Simulation summary

| Compound | Symmetry | Functional | Result |
|---|---|---|---|
| TiHf₅ | #189 | r2SCAN meta-GGA | interband ε2 (3 eV) 19; interband ε2 (5 eV) 7.1 |
| MoTa₄As₄ | #87 | r2SCAN meta-GGA | interband ε2 (0.5 eV) 63; interband ε2 (0.75 eV) 39; interband ε2 (1 eV) 30; interband ε2 (1.25 eV) 28; interband ε2 (1.5 eV) 27; interband ε2 (2 eV) 20 |
| Pd6ZnBi | P4/mmm | r2SCAN meta-GGA | interband ε2 (3 eV) 13; interband ε2 (5 eV) 5.3 |
| Ga₄Ag₄Mg₃ | #12 | r2SCAN meta-GGA | interband ε2 (0.5 eV) 128; interband ε2 (0.75 eV) 67; interband ε2 (1 eV) 39; interband ε2 (1.25 eV) 26; interband ε2 (1.5 eV) 21; interband ε2 (2 eV) 27 |